ZrSiS in P4/nmm, neutral Si vacancy, 24-atom cell, from the pure elements by PET-OMat-S (machine-learned potential) -> E_form 2.11 eV